YBi3Se6 [R-3], (11-20) surface
functional: r2SCAN+rVV10
surface energy per unit area: 0.3 J/m²

CaMg2Ga2N4 (calcium magnesium gallium nitride) [Cm]
functional: HSE06 hybrid DFT
V/N: 12 A^3/atom

InSn2Te3 (indium tin telluride) [P-3m1]
functional: r2SCAN+rVV10
volumetric mass density: 6.59 g/cm3
energy relative to competing phases: 28 meV per atom
E_coh per atom: 3.16 eV/atom
total density of states (TDOS) at EF: 0.34 per eV per atom

CuBS2 [I-42d]
functional: ensemble Monte Carlo (on r2SCAN's valleys corrected by HSE06)
electron drift velocity at 100 kV/cm: 1.46 10⁷ cm/s

Ni6Zn5Al intermetallic [P2/m]
functional: phonons alone in PBEsol, at 300 K
electron mean free path at room temperature: 25.0 nm

ZnInGaTe4 (zinc indium gallium telluride) [I-4], (1 1 0) facet
functional: r2SCAN meta-GGA
surface energy per unit area: 0.4 J/m²

Mg2ScSbO6 [R3]
functional: HSE06 hybrid DFT
largest eigenvalue of the κl tensor at room temperature (HSE06 + BTE): 11.60 W/mK

FeO (iron oxide) [C2/c], gap: HSE06, wavelength: 496, thickness: 200
functional: r2SCAN+U with independent particles and HSE06's gap
polarization anisotropy of the absorption onset: 0.28 eV
α at λ = 496 nm: 0.02 per μm
theoretical maximum solar cell efficiency for a film 200 nm thick: 1.0 %
electronic contribution to the relative permittivity at the independent-particle level: 4.75
lab value: FeO (Fm-3m): electronic permittivity = 11.13 (298 K, IR reflectivity)